Simulation summary

## ZnSe (zinc selenide), Mo_Zn center
HSE06 hybrid DFT results
remark: less sure for a partly filled d or f shell; the host's gap may be too narrow
trap level E_t − E_v (2+/1+): 0.74 eV
trap depth E_c − E_t (2+/1+): 1.68 eV

## (101) face of alpha-cristobalite SiO2 carrying 4.9 hydroxyls per square nanometre as single silanols, Al atom (bonded to 3 N, and to O of the surface) of intact adsorbed Al(NEt2)3, coverage 0.61 × 10¹⁴ cm⁻²
PBEsol ΔSCF on r2SCAN+rVV10 geometries results
remark: not checked against measurements; at best metastable, as a reacted form is lower
core-level Al 2p3/2 binding-energy shift (relative to Al bonded to 3 N in gaseous Al(NEt2)3): 0.52 eV

## GaP (gallium phosphide), Hg_Ga center, charge 0, spin 1/2, about Cs symmetry, nucleus: P with 3 Ga at 2.33 to 2.34 Å and 1 Hg at 2.54 Å, with the most spin
r2SCAN on HSE06 geometries results
remark: probably depends on the cell's size; sensitive to the k-mesh; the isotropic part lacks core polarization
³¹P isotropic hyperfine interaction a_iso: 79.1 MHz
dipolar ³¹P hyperfine coupling T (A∥ = A_iso + 2T): 59.4 MHz

## oxygen vacancy near the a-La2O3/a-SiO2 interface, interface 2, depth 4.6 Å into a-SiO2, 2 silicon neighbors
HSE06 hybrid DFT results
remark: one site in one model; a metastable level; includes a wider rearrangement of the stack; not converged with the cell's size; this method missed its lab check
Fermi level above the amorphous La2O3 VBM at which charge states +1 and 0 have equal formation energy: 0.14 eV
trap level (+1/0) below E_C of a-La2O3: 4.59 eV
Fermi level above the amorphous SiO2 VBM at which charge states +1 and 0 have equal formation energy: 2.34 eV
trap level (+1/0) below E_C of a-SiO2: 5.13 eV

## theta-alumina, Cl_O–V_O complex, lowest-energy structure on the migration pathway
DFT (PBEsol) results
remark: a rival form or path lies close; not checked against measurements
Ω_rel for q = +1 with E_F at the valence-band maximum: 6.2 Å3
defect relaxation volume in charge state +1 at E_F = E_CBM: 13.4 Å3

## amorphous In-Ga mixed oxide with a molar In-to-Ga ratio of 3:1, In atom (bonded to 6 O; 3.06 Å from the defect) at interstitial H (charge +1; as a hydroxyl; nearest metals Ga at 2.5 Å, In at 2.6 Å, In at 2.9 Å, In at 3.0 Å and In at 3.1 Å)
LAK on r2SCAN geometries results
remark: such values missed their lab check, which had only other elements; a learned potential made the glass
¹¹⁵In quadrupolar coupling constant C_Q: 108 MHz

## a bilayer of HfSSe (S-Hf-Se from the bottom) in AbC AbC stacking, sites lettered from the bottom, anions in capitals
r2SCAN+rVV10 results
remark: not checked against measurements
valence band maximum at the Γ point with respect to the top-surface vacuum level: -6.149 eV
contribution of layer 1 from the bottom to the valence band maximum: 24 %
contribution of layer 2 from the bottom to the valence band maximum: 76 %
CB edge position (M point) vs. top vacuum level: -5.079 eV
share of the CBM partial charge density in layer 1 from the bottom: 68 %
share of the CBM partial charge density in layer 2 from the bottom: 32 %

## amorphous In-Ga-Zn oxide (In:Ga:Zn = 10:1:1), H atom (neighbours In at 1.98 Å (which has 5 O), In at 2.00 Å (3 O); nearest O at 2.58 and 2.60 Å) at an O vacancy holding one H (charge 0; as H on metal; the missing O was bonded to 4 In; nearest metals In at 1.9 Å, In at 2.0 Å, In at 2.5 Å, In at 2.9 Å and In at 4.1 Å)
HSE06 on r2SCAN geometries results
remark: not checked against measurements; a learned potential made the glass; it may ionize in a larger cell; this form is never the stable one in HSE06
¹H a_iso: 280 MHz
principal value of A(¹H) with the smallest magnitude: 274 MHz
¹H hyperfine interaction along the principal axis of second-strongest coupling: 275 MHz
A_max(¹H) (hyperfine principal value of largest magnitude): 290 MHz